Simulation summary

When a surface Ru atom (bonded to O and 9 Ru, and to O of the adsorbate; 1.1 Å below the adsorbate-free surface's top heavy atom; one of 2 alike) beside intact adsorbed O3 on Ru(0001)-(2×2) with 0.25 ML of O in hcp sites (coverage 0.99 per nm²) is calculated with r2SCAN on r2SCAN+rVV10 geometries (remark: at best metastable, as a reacted form is lower), the ground-state Bader charge of Ru is 0.42 e and the Bader charge of Ru with the core hole (hole charge included) is 0.09 e.

When a surface Ru atom (bonded to 6 Al and 4 Ru, and to 2 C and Ru of the adsorbate; 0.3 Å above the adsorbate-free surface's top heavy atom; one of 2 alike) beside intact adsorbed (2,4-dimethylpentadienyl)(ethylcyclopentadienyl)ruthenium on pristine RuAl(110) (coverage 1.00 per nm²) is calculated with r2SCAN on r2SCAN+rVV10 geometries (remark: partly dissociated, with a bond stretched by over 18%), the ground-state Bader charge of Ru is -1.12 e, the Bader charge of Ru with the core hole (hole charge included) is -1.09 e and the max–min spread in initial-state Ru 3d5/2 chemical shifts among like atoms is 0.09 eV.